First-principles data

r2SCAN+rVV10 gives orthorhombic Sr2BiNbO6 (No. 38) an electron effective mass of 0.83 m0.
PBE+D3 gives trigonal Na3ClI2 (No. 164) (+3% biaxial strain in the (0001) plane, other dimensions held) an elastic strain energy of 6.306 meV atom⁻¹ and a mean in-plane stress (negative in compression) of 1.165 GPa.